{"formula": "rhombohedral KBa3F6", "sg": "#166", "xc": "r2SCAN, from the optical spectrum", "free-carrier plasma energy [eV]": 1.81}
{"formula": "tetragonal SrMg3Tl", "sg": "#129", "case": "wavelength: 300, thickness: 10", "xc": "PBEsol, from the optical spectrum", "free-carrier plasma energy [eV]": 3.48}
{"formula": "monoclinic Mo2SbS2", "sg": "#11", "xc": "r2SCAN, from the optical spectrum", "free-carrier plasma energy [eV]": 2.69}
{"formula": "tetragonal HfTaPb5Te", "sg": "#129", "case": "wavelength: 633, thickness: 10", "xc": "r2SCAN+rVV10, from the optical spectrum", "free-carrier plasma energy [eV]": 4.93}
{"formula": "YMgSn", "sg": "I4/mmm", "xc": "r2SCAN, from the optical spectrum", "free-carrier plasma energy [eV]": 3.08}
{"formula": "C15 SrAl2", "xc": "r2SCAN, from the optical spectrum", "free-carrier plasma energy [eV]": 5.35}
{"formula": "TaNbB4", "sg": "Immm", "case": "wavelength: 633, thickness: 10", "xc": "r2SCAN, from the optical spectrum", "free-carrier plasma energy [eV]": 8.42}
{"formula": "orthorhombic BaGe5", "sg": "#74", "xc": "r2SCAN, from the optical spectrum", "free-carrier plasma energy [eV]": 4.94}
{"formula": "AuZnAl", "sg": "F-43m", "xc": "r2SCAN, from the optical spectrum", "free-carrier plasma energy [eV]": 8.78}
{"formula": "tetragonal LiMg2Ga2", "sg": "#127", "xc": "r2SCAN, from the optical spectrum", "free-carrier plasma energy [eV]": 6.33}
{"formula": "hexagonal Ba2PtCuP2", "sg": "#187", "xc": "r2SCAN+rVV10, from the optical spectrum", "free-carrier plasma energy [eV]": 3.38}
{"formula": "Sc2PdAu", "sg": "Fm-3m", "xc": "r2SCAN, from the optical spectrum", "free-carrier plasma energy [eV]": 6.21}
{"formula": "hexagonal MgPdSn", "sg": "#189", "xc": "r2SCAN, from the optical spectrum", "free-carrier plasma energy [eV]": 5.05}
{"formula": "Y2Pt2Pb", "sg": "P4/mbm", "xc": "r2SCAN, from the optical spectrum", "free-carrier plasma energy [eV]": 4.66}
{"formula": "cubic SrMo2O6", "sg": "#225", "xc": "r2SCAN, from the optical spectrum", "free-carrier plasma energy [eV]": 5.21}
{"formula": "tetragonal KCu2S2", "sg": "#139", "case": "wavelength: 1494, thickness: 10", "xc": "r2SCAN+rVV10, from the optical spectrum", "free-carrier plasma energy [eV]": 2.60}